Calculated properties

Within PET-OMAD-S+D3(BJ) (machine-learned potential), HfZrPtS$_{6}$ (P3m1) ((0001)-plane biaxial strain: +2.25%) is found to have a V/N of 19.5 A^3/atom.
Within LDA, magnesium metasilicate (R3c) is found to have an average electron effective mass of 0.45 m₀.